{"compound": "Pb4CGe3", "space_group": "#115", "method": "DFT-LDA", "DOS near EF (about ±0.2 eV) [states/eV per atom]": 0.256}
{"compound": "ScCu3", "space_group": "#194", "system": "on the lattice of ScRh3", "method": "DFT-LDA", "DOS near EF (about ±0.2 eV) [states/eV per atom]": 0.595}
{"compound": "WMo5", "space_group": "Cmmm", "method": "r2SCAN meta-GGA", "DOS near EF (about ±0.2 eV) [states/eV per atom]": 0.538}
{"compound": "D019 Ti3In", "space_group": "P63/mmc", "method": "r2SCAN+SOC", "DOS near EF (about ±0.2 eV) [states/eV per atom]": 0.874}